Calculations on Hg₃MgTe₄ (No. 215) with LAK (remark: doubtful: it includes the strain energy of another functional's geometry) yield a ΔH_mix relative to HgTe (F4̄3m) and MgTe (F4̄3m) of 11.21 meV per atom.